With r2SCAN shifted to the HSE06 gap, we obtain for OsSrNa2O6 (space group No. 14) a principal index of refraction at λ = 589 nm with vibration direction 16° from c of 2.68, a refractive index nb at 589 nm of 2.73 and a principal refractive index at 589 nm (50° from a) of 2.78.

With r2SCAN shifted to the HSE06 gap, we obtain for CuLiK2H4 (space group No. 70) a real part of the refractive index for E ∥ a at 589 nm of 1.96, a refractive index nb at 589 nm of 1.84 and a c-axis refractive index at 589 nm of 1.82.

Calculations on SnH5C2PO3 (space group No. 9) with r2SCAN+rVV10 shifted to the HSE06 gap yield a principal index of refraction at λ = 589 nm with vibration direction 34° from c of 1.76, a refractive index nb at 589 nm of 1.76 and a principal refractive index at 589 nm (43° from a) of 1.78.

With r2SCAN shifted to the HSE06 gap, we obtain for RbLaC2O6 (space group No. 15) a principal index of refraction at λ = 589 nm with vibration direction 23° from c of 1.58, a refractive index nb at 589 nm of 1.69 and a principal refractive index at 589 nm (45° from a) of 1.70.

With r2SCAN+rVV10 shifted to the HSE06 gap, we obtain for AlPSe3 (space group No. 12) a c-axis refractive index at 589 nm of 2.42, a refractive index nb at 589 nm of 2.87 and a n(589 nm) for E ⊥ bc of 2.93.

With r2SCAN+rVV10 shifted to the HSE06 gap, we obtain for PtTlH2Cl8 (space group No. 12) a refractive index at 589 nm for light polarized at 15° to b of 2.12, a principal refractive index at 589 nm (15° from a) of 2.16 and a refractive index approximately perpendicular to (001) at a wavelength of 589 nm of 2.62.

With r2SCAN+rVV10 shifted to the HSE06 gap, we obtain for C8H13I2NO (space group No. 4) a refractive index nb at 589 nm of 1.67, a principal refractive index at 589 nm (35° from a) of 1.77 and a principal index of refraction at λ = 589 nm with vibration direction 41° from c of 2.01.

With r2SCAN shifted to the HSE06 gap, we obtain for Rb3H6B (space group No. 36) a real part of the refractive index for E ∥ a at 589 nm of 1.58, a refractive index nb at 589 nm of 1.59 and a c-axis refractive index at 589 nm of 1.59.

With r2SCAN+rVV10 shifted to the HSE06 gap, we obtain for SnSrO2 (space group No. 59) a real part of the refractive index for E ∥ a at 589 nm of 2.16, a refractive index nb at 589 nm of 1.99 and a c-axis refractive index at 589 nm of 2.11.

With r2SCAN+rVV10 shifted to the HSE06 gap, we obtain for HgIn2SnI4 (space group C2/m) a principal refractive index at 589 nm (33° from a) of 3.34, a principal index of refraction at λ = 589 nm with vibration direction 55° from c of 3.54 and a refractive index nb at 589 nm of 4.29.

Calculations on BiO4N (space group No. 39) with r2SCAN+rVV10 shifted to the HSE06 gap yield a real part of the refractive index for E ∥ a at 589 nm of 2.10, a refractive index nb at 589 nm of 2.19 and a c-axis refractive index at 589 nm of 2.03.

Calculations on SrGa2O4 (space group P21/c) with r2SCAN shifted to the HSE06 gap yield a principal refractive index at 589 nm (13° from a) of 1.74, a refractive index nb at 589 nm of 1.77 and a principal index of refraction at λ = 589 nm with vibration direction 17° from c of 1.78.

With r2SCAN+rVV10 shifted to the HSE06 gap, we obtain for BeCs2S2 (space group No. 14) a refractive index approximately perpendicular to (001) at a wavelength of 589 nm of 1.91, a refractive index nb at 589 nm of 1.93 and a principal refractive index at 589 nm (4° from a) of 1.97.

Calculations on YHBrCl (space group No. 187) with r2SCAN+rVV10 shifted to the HSE06 gap yield an index of refraction at 589 nm for light polarized perpendicular to the c-axis of 2.10 and a c-axis refractive index at 589 nm of 2.00.

With r2SCAN shifted to the HSE06 gap, we obtain for MgCuBiS3 (space group No. 11) a refractive index nearly perpendicular to (100) at a wavelength of 589 nm of 3.24, a refractive index nb at 589 nm of 3.49 and a principal index of refraction at λ = 589 nm with vibration direction 5° from c of 4.18.

Calculations on RbTl2YCl6 (space group R3) with r2SCAN shifted to the HSE06 gap + spin-orbit coupling yield an index of refraction at 589 nm for light polarized perpendicular to the c-axis of 1.86 and a c-axis refractive index at 589 nm of 1.82.

Calculations on InNdCaBr6 (space group No. 163) with r2SCAN+rVV10 shifted to the HSE06 gap yield an index of refraction at 589 nm for light polarized perpendicular to the c-axis of 1.99 and a c-axis refractive index at 589 nm of 1.98.

With r2SCAN+rVV10 shifted to the HSE06 gap, we obtain for VN3S2Cl2 (space group No. 2) a principal refractive index at 589 nm (45° from a) of 1.93, a principal refractive index at 589 nm (46° from a) of 2.61 and a refractive index at 589 nm for light polarized at 38° to b of 2.91.

Calculations on Tm5DyN6 (space group No. 12) with r2SCAN shifted to the HSE06 gap yield a refractive index approximately perpendicular to (001) at a wavelength of 589 nm of 3.04, a principal refractive index at 589 nm (9° from a) of 3.04 and a refractive index nb at 589 nm of 3.05.

With r2SCAN+rVV10 shifted to the HSE06 gap, we obtain for C9H16N2O7S (space group No. 4) a refractive index approximately perpendicular to (001) at a wavelength of 589 nm of 1.57, a refractive index nb at 589 nm of 1.64 and a principal refractive index at 589 nm (4° from a) of 1.65.

With r2SCAN+U+rVV10 shifted to the HSE06 gap, we obtain for VLiI4 (space group No. 2) a principal index of refraction at λ = 589 nm with vibration direction 48° from c of 2.01, a principal refractive index at 589 nm (39° from a) of 2.08 and a refractive index at 589 nm for light polarized at 42° to b of 2.27.

With r2SCAN+rVV10 shifted to the HSE06 gap, we obtain for Ta3TeI3Br4 (space group No. 156) an index of refraction at 589 nm for light polarized perpendicular to the c-axis of 2.81 and a c-axis refractive index at 589 nm of 3.04.

Calculations on ZnNa2H4 (space group No. 62) with r2SCAN shifted to the HSE06 gap yield a real part of the refractive index for E ∥ a at 589 nm of 1.81, a refractive index nb at 589 nm of 1.82 and a c-axis refractive index at 589 nm of 1.82.

Calculations on TaAg3O4 (space group No. 15) with r2SCAN shifted to the HSE06 gap yield a n(589 nm) for E ⊥ bc of 2.26, a refractive index nb at 589 nm of 2.32 and a c-axis refractive index at 589 nm of 2.42.